First-principles data

Formula & System & Functional & Remark & Result \\
\hline
As-for-Ga substitution near the interface of Al₂O₃ with As-terminated In₀.₅Ga₀.₅As(001) & distance 5.4 Å into In₀.₅Ga₀.₅As from interface 2, As-terminated (001) lower face of In₀.₅Ga₀.₅As meeting Al₂O₃, site coordinated by 4 As & HISS & one site in one model; one charge is only metastable; not converged with the cell's size; the same calculation in HSE06 missed its lab check & thermodynamic charge-state transition energy (0/-2) from the valence band top of In₀.₅Ga₀.₅As 1.02 eV \\
BAs (F-43m) with Cd on 3.12% of the B sites (1.1×10²¹ cm⁻³) & periodic array of neutral dopants, at the undoped r2SCAN lattice, no spin-orbit coupling & LAK on r2SCAN geometries & not checked against measurements; its carriers are neither clearly free nor bound & conduction-band shift ΔE_c relative to the undoped crystal, aligned at the host cores 0.063 eV; Bloch character retained by the conduction band edge 94 %; Cd-projected weight of the conduction-band edge 1.8 % \\
Ge(100)-(2×1):F with one F per dimer atom & etch step (*Ge)GeF3 + HCl(g) → *GeH + GeClF3(g) (HCl breaking the last Ge-Ge back bond; once the site has reacted with 2 F2), computational cell spanning 1.28 nm² in the surface plane & HSE06-D3(BJ)//r2SCAN+rVV10 & r2SCAN+rVV10 missed its lab check on barriers; may include the relief of strain in an etched pit; other bonds change too & transition-state energy relative to the adsorbed products 0.73 eV \\
reactant complex of the gas-phase abstraction Ru(C2H5)Cp(CO)2 + O → Ru(CH3CH)Cp(CO)2 + OH & S = 1 & r2SCAN-D4//ωB97X-D3(BJ) & not checked against measurements & ΔH_298 with respect to the isolated reactants -57.1 kJ/mol \\